We ran optB88-vdW on a neutral Si-on-Sn antisite defect (next to 2 Ge and 2 Si) in ordered Si0.5Ge0.3Sn0.2 [#8] (30-atom supercell, referenced to the pure elements) (remark: doubtful: it includes the strain energy of another functional's geometry) and found that its ΔEf is -0.40 eV.
When a neutral H interstitial in Ca2La3Sn3 [P63/mcm] (32-atom cell, from the pure elements) is calculated with r2SCAN+rVV10 (remark: doubtful: it includes the strain energy of another functional's geometry), the ΔEf is -1.03 eV.
When a neutral B interstitial in Ga3Al4BN8 [Cm] (48-atom cell, from the pure elements) is calculated with DFT (LDA) (remark: doubtful: it includes the strain energy of another functional's geometry), the ΔEf is 3.63 eV.
We ran DFT-PBEsol on a neutral missing Nb atom (next to 1 Ga, 2 Nb and 3 Sn) in Sn3Ga3Nb10 [#1] (32-atom supercell, referenced to the pure elements) and found that its ΔEf is 1.95 eV.
We ran SevenNet-0 (machine-learned potential) on a neutral In-on-Li antisite defect (site 2 of 2) in In2Li2SiS6 [#9] (44-atom supercell, referenced to the pure elements) and found that its ΔEf is 1.60 eV.
We ran DFT-r2SCAN on a neutral O interstitial in TaW4N5 [Cm] (30-atom cell, from the pure elements) and found that its ΔEf is 3.43 eV.
When the neutral S self-interstitial in soluble anhydrite (anhydrous calcium sulfate) [#181] (54-atom supercell, referenced to the pure elements) is calculated with PET-OMat-S (machine-learned potential) (remark: doubtful), the ΔEf is 2.53 eV.
When a neutral Mg-on-La antisite defect in LaMg6Ca [#187] (48-atom supercell, referenced to the pure elements) is calculated with DFT-HSE06 (remark: doubtful: it includes the strain energy of another functional's geometry), the ΔEf is 0.67 eV.
When a neutral missing Pd atom (next to 12 Pd) in AgPd4 [#166] (palladium-rich, 35 atoms/cell) is calculated with DFT-PBEsol, the ΔEf is 1.44 eV.
We ran DFT (LDA) on a neutral Ti-on-Ru antisite defect in Cu5RuTi6 [#99] (48-atom supercell, referenced to the pure elements) (remark: doubtful: it includes the strain energy of another functional's geometry) and found that its ΔEf is 0.65 eV.
When a neutral Ta-on-Ti antisite in Ta2TiO6 [P42/mnm] (36-atom cell, from the pure elements) is calculated with DFT-HSE06 (remark: doubtful: it includes the strain energy of another functional's geometry), the ΔEf is 1.81 eV.
We ran DFT-PBEsol on a neutral Si vacancy in Hg4SiSe6 [Cc] (44-atom cell, from the pure elements) and found that its ΔEf is 2.69 eV.
We ran r2SCAN+SOC on a neutral Al vacancy in AuAl [P4/nmm] (32-atom cell, Al-rich) (remark: doubtful: it includes the strain energy of another functional's geometry) and found that its ΔEf is 0.59 eV.
We ran rVV10 on a neutral missing Se atom (site 1 of 5) in W2Ta2S3Se5 [#156] (48-atom supercell, referenced to the pure elements) and found that its ΔEf is 3.14 eV.
When a neutral missing S atom in Pb7S6Se [#148] (28-atom supercell, referenced to the pure elements) is calculated with r2SCAN+rVV10 (remark: doubtful), the ΔEf is 2.39 eV.
When the neutral Ca self-interstitial in Pd3MgCa2Sb4 [#115] (30-atom supercell, referenced to the pure elements) is calculated with DFT-HSE06 (remark: doubtful: it includes the strain energy of another functional's geometry), the ΔEf is 0.93 eV.
We ran DFT-r2SCAN on the neutral Te self-interstitial in Hg2Cd4Se3Te3 [#156] (36-atom supercell, referenced to the pure elements) and found that its ΔEf is 1.68 eV.
We ran DFT-r2SCAN on a neutral missing vanadium atom (6-fold site) in Ni4V3Si4 [#71] (33-atom supercell, referenced to the pure elements) (remark: doubtful: it includes the strain energy of another functional's geometry) and found that its ΔEf is 1.14 eV.
We ran PET-MAD-S 1.6 (machine-learned potential) on a neutral missing Ti atom in Ti2Ba3S7 [#139] (24-atom supercell, referenced to the pure elements) (remark: doubtful: the cell's symmetry or starting geometry may have kept it from a lower structure) and found that its ΔEf is 8.07 eV.
When a neutral In-on-Mg antisite defect in InMg3 [#194] (indium-rich, 24 atoms/cell) is calculated with DFT-r2SCAN, the ΔEf is -0.13 eV.
When a neutral missing Pd atom (site 3 of 3) in Pd3Fe [#139] (palladium-rich, 32 atoms/cell) is calculated with MACE-MPA-0 (machine-learned potential), the ΔEf is 1.30 eV.
When a neutral Ga vacancy (site 4 of 5) in In3Ga5N8 [Pm] (32-atom cell, from the pure elements) is calculated with DFT-r2SCAN, the ΔEf is 7.27 eV.
When a neutral Te vacancy (site 1 of 4) in Ge8SSe3Te4 [Pm] (32-atom cell, from the pure elements) is calculated with r2SCAN+rVV10, the ΔEf is 1.94 eV.
When a neutral missing Lu atom in lutetium digermanate [#12] (33-atom supercell, referenced to the pure elements) is calculated with DFT-r2SCAN, the ΔEf is 15.88 eV.